Calculated properties

At the DFT-PBEsol level, the RuRhCoAl3(010) surface (Amm2) (4.1 Å thick layer) shows a work function of 4.85 eV.

According to DFT-PBE, the NiAs-type titanium monosulfide(10-10) surface (11.3 Å thick layer) has a work function of 3.96 eV.

According to AM05, the ScCu2N2Cl(11-20) surface (P-6m2) (9.5 Å thick layer) has a work function of 4.49 eV.

At the DFT-r2SCAN level, the FeCoNi(100) surface (I4mm) (4.9 Å thick layer) shows a work function of 4.48 eV.

According to DFT (LDA), the (010) surface of ScNbSi2 (Pmc21) (10.4 Å film) has a work function of 3.58 eV.

According to LAK, the (001) facet of SrSi2 (strontium disilicide) (P4132) (6.5 Å thick layer) has a work function of 3.47 eV.

At the DFT-PBEsol level, the Zr3CN(0001) surface (R-3) (21.1 Å thick layer) shows a work function of 4.67 eV.

At the DFT-PBE level, the CoNi2Si6(10-10) surface (P-3m1) (6.6 Å thick layer) shows a work function of 4.80 eV.

According to DFT-PBEsol, the (001) surface of Hf2TiN3 (I4/mmm) (20.2 Å film) has a work function of 2.48 eV.

According to DFT-r2SCAN, a (010)-oriented film of Ba3Al2Si2 (thickness ≈ 10 Å, La substituted for the outermost Ba) has a work function of 3.03 eV.

According to DFT-PBEsol, a neutral Te-on-Sb antisite in a sheet of BiSbTe3 (20-atom cell) (remark: doubtful) has a work function of 4.52 eV.

According to BLYP, the C40 chromium disilicide(0001) surface (P6222) (8.5 Å thick layer) (remark: doubtful) has a work function of 3.86 eV. As measured, CrSi2 (P6222) has a work function of 3.9 eV (approximate mid-value of reported values).